Computed values

amorphous InGaZnO4 of low density (5.53 g/cm³), In atom (neighbours O at 2.07, 2.07, 2.08 and 2.10 Å; nearest metal Zn at 3.09 Å; 2.3 Å from the defect) at an O vacancy with one H 3.2 Å away (charge 0; as H on metal; the missing O was bonded to 3 In and 1 Ga; the metals nearest to the vacant site are In at 1.9 Å, Zn at 2.1 Å, In at 2.3 Å, Ga at 3.0 Å and Ga at 3.5 Å) by HSE06 on r2SCAN geometries (remark: a learned potential made the glass; this form is never the stable one in HSE06) → net s spin on the atom (in its PAW sphere) 0.016 electrons, net p spin on the atom (in its PAW sphere) 0.005 electrons, net d spin on the atom (in its PAW sphere) 0.002 electrons